| Formula | Case | Method | Remark | Result |
|---|---|---|---|---|
| amorphous In-Ga-Zn oxide (In:Ga:Zn = 3:1:2) | O atom (bonded to 3 In; 3.59 Å from the defect) at interstitial H (charge -1; as a hydroxyl; nearest metals In at 2.3 Å, In at 2.4 Å, In at 2.4 Å, In at 2.8 Å and In at 2.9 Å) | HSE06 on r2SCAN geometries | such values missed their lab check; a learned potential made the glass; it may ionize in a larger cell; metals trap two of the electrons, and in HSE06 such forms are almost never as stable as charge +1 | C_Q (e²qQ/h) of ¹⁷O 5.66 MHz |
| aqueous speciation reaction [Si(OH)4] + C2H6O2 = [Si(C2H5O2)(OH)3] + H2O | ligand, in any protonation state: ethylene glycol | r2SCAN-D4/SMD//B3LYP-D4 with no outer waters | not checked against measurements, and ωB97M-V/SMD's mean absolute error on binding constants is 8.1 log units | logarithm of the equilibrium constant (log_10 K) at 25 °C -1.7 |